r2SCAN+SOC run on PuCl3 in P63/m, neutral interstitial helium atom (He_i), 24-atom cell (remark: doubtful: the result may have an error that comes from the set-up or the analysis) finished: M_tot per cell = 29.03 μ_B
PET-OMat-S (machine-learned potential) run on InBa2Te4 in P21/m finished: Voigt–Reuss–Hill shear modulus = 12.72 GPa, VRH Young's modulus = 32.22 GPa, Poisson's ratio νH in the Hill approximation = 0.266, longitudinal sound velocity vl (polycrystalline) = 2.719 km/s, transverse wave speed cT in a polycrystalline solid = 1.534 km/s, Debye temperature ΘD from the average sound velocity = 149.2 K
rVV10 run on WTe2 in Pnma finished: atomic volume = 27 Å^3/atom
r2SCAN run on Au2GaSn2 in Cmc21 finished: formation energy = -0.1 eV per atom
r2SCAN+SOC run on AuSrP in I-4m2, (100)-oriented surface, 4.3 Å film finished: vacuum work function = 2.7 eV
PBEsol run on ZnMgS2 in Cm finished: formation energy = -1.1 eV per atom
AM05 run on Y3ScIn4 in P4/mmm, (110) surface, 5.1 Å film finished: density of states within about 0.2 eV of the Fermi energy = 1.208 states/eV per atom
vdW-DF-cx run on NaK3P2O6F2 in P-3m1, neutral vacant potassium site (Va_K) (6-fold site), 28-atom cell (remark: doubtful: the moment doesn't fit the electron count, so bands are partly filled on this k-mesh) finished: computed width of the largest electronic gap close to EF = 5.110 eV, computed occupied-unoccupied gap = 0.000 eV
HSEsol run on La3AgO6 in P2/m, (110) surface, 12.7 Å film finished: IP = 6.4 eV
HISS run on SrCu in P63/mmc, Zn substituting for Cu (site 2 of 2), 1 in 16 (remark: doubtful) finished: density of states within about 0.4 eV of the Fermi energy = 0.496 states/eV per atom
BEEF-vdW run on BaSrZnSeO6 in F-43m (remark: doubtful: the cell and its end members may not have kept one structure) finished: excess enthalpy over a mechanical mixture of Fm-3m Ba2ZnSeO6 and Fm-3m Sr2ZnSeO6 = 8.389 meV/atom
HISS run on CsCl-type TlLi, (110)-oriented surface, 12.1 Å film (remark: doubtful: it includes the strain energy of another functional's geometry) finished: surface formation energy = 0.6 J/m^2
HSE06 run on Ti4N in Pm-3m finished: formation energy = -0.8 eV per atom
r2SCAN run on MoTaHf2Si2 in Pmn21 finished: a-axis length = 3.526 Å, unit-cell parameter b = 6.943 Å, lattice constant c = 8.307 Å
r2SCAN run on RuMo2V3 in Cmmm finished: atomic volume = 14 Å^3/atom
AM05 run on Au2Ti in I4/mmm finished: density of states within about 0.4 eV of the Fermi energy = 0.756 states/eV per atom, spin polarization around the Fermi energy = 15.93 %, maximum site-projected spin moment = 0.220 μ_B
PBEsol run on VMgO3 in Cmcm finished: a-axis length = 5.236 Å, unit-cell parameter b = 10.14 Å, lattice constant c = 5.218 Å
HSE06 run on Sn4AuRb3 in Pmmn finished: computed width of the largest electronic gap close to EF = 0.975 eV, computed occupied-unoccupied gap = 0.975 eV
PET-MAD-S 1.6 (machine-learned potential) run on MgLa2Zn in Fm-3m, (110) surface, 13.4 Å film finished: surface formation energy = 0.8 J/m^2
r2SCAN+SOC run on La2MgN2 in I4/mmm finished: computed band gap = 0.0 eV
SevenNet-l3i5 (machine-learned potential) run on IrFe7 in I4/mmm, neutral vacant iron site (Va_Fe) (site 3 of 3), 32-atom cell, Ir-rich finished: E_f = 1.3 eV
HISS run on Al4Ag5 in I4/mmm finished: computed band gap = 0.0 eV
MACE-MPA-0 (machine-learned potential) run on ZnSr2Ba in P4mm, neutral vacant strontium site (Va_Sr) (12-fold site), 32-atom cell, from the pure elements finished: E_f = 0.7 eV
PBEsol+D3(BJ) run on Sr in Im-3m, (111)-oriented surface, 10.8 Å film (remark: doubtful: it includes the strain energy of another functional's geometry) finished: surface formation energy = 0.6 J/m^2
r2SCAN run on Ru2Mn2ScLuSi4 in C222 finished: magnetic moment per atom = 0.6 μB per atom
HSE06 run on SrSn5Te6 in C2/m, (010) surface, 13.5 Å film finished: computed band gap = 0.8 eV
r2SCAN run on LuAlO3 in Pm-3m finished: mh* (harmonic average over directions) = 0.743 m0
PBEsol+DMFT run on LaCrAs2 in R-3m finished: maximum long-time d-shell magnetic moment in the paramagnetic phase = 3.286 μ_B, largest instantaneous d-shell magnetic moment = 3.522 μ_B
PBEsol run on InCuSrS3 in P21/m, (010)-oriented surface, 7.8 Å film finished: surface formation energy = 0.5 J/m^2
SOGGA run on InAuPtSr in R3m, indium-site zinc (Zn_In), 1 in 8 (remark: doubtful: the average over energy may be far from the value at the Fermi level itself, and can even change the other way) finished: density of states within about 0.4 eV of the Fermi energy = 0.405 states/eV per atom
LDA run on Ga10Zn2In3P15 in P1, far pair (remark: doubtful: it includes the strain energy of another functional's geometry) finished: defect–defect interaction energy (negative if attractive) = 0.042 eV
PBEsol run on Ni3Pd2 in R-3m, (10-11)-oriented surface, 6.8 Å film finished: magnetic moment per atom = 0.6 μB per atom